Simulation summary

crystal & space group & case & functional & result & observed \\
\hline
SrAl$_{2}$O$_{4}$ & Fd$\bar{3}$m & - & DFT (PBEsol) & lowest optical-branch frequency at the BZ center (negative for an imaginary mode) 154.0 cm-1; average electronic part of the relative permittivity 3.555; static refractive index n(0) averaged over directions 1.885; birefringence Δn (n$_{e}$ − n$_{o}$) 0.000 & SrAl2O4 (P21): refractive index = 1.663 (at 589 nm, greatest principal value) \\
Ca$_{2}$MnO$_{2}$Cl$_{2}$ & I4/mmm & - & r2SCAN+rVV10 & lowest optical-branch frequency at the BZ center (negative for an imaginary mode) 86.46 cm-1 & - \\
HfSi$_{3}$C$_{4}$ & Amm2 & - & DFT (r2SCAN) & lowest optical-branch frequency at the BZ center (negative for an imaginary mode) 140.7 cm-1 & - \\
zinc-blende CdSe & F-43m & -3% uniaxial strain along [110] & N12 & lowest optical-branch frequency at the BZ center (negative for an imaginary mode) 162.6 cm-1 & - \\